Calculated properties

compound; symmetry; method; remark; energy of mixing from Cu and Ru in the Fm-3m structure [meV/atom]
CuRu; P4/mmm; BLYP; doubtful: it includes the strain energy of another functional's geometry; 285.2